Simulation summary

When Na2CdBr4 [Cmmm, No. 65] (uniaxial [001] strain of -1.5%) is calculated with hybrid DFT (HSE06), the calculated smallest direct gap is 4.385 eV, the median energy of the optical transitions is 9.515 eV, the energy relative to the unstrained cell is 0.914 meV/atom and the uniaxial stress, positive in tension is -0.476 GPa.